DFT results

GeHfO₃ [P2₁/m, no. 11]; DFT-PBEsol; shear modulus (Hill average): 51.14 GPa; Young's modulus (Hill average): 130.2 GPa; Poisson's ratio (Hill average): 0.273; longitudinal speed of sound in a polycrystal: 4.676 km/s; transverse speed of sound in a polycrystal: 2.612 km/s
HfPb2GeO8 [Cmm2]; DFT-r2SCAN; energy of formation: -1.88 eV per atom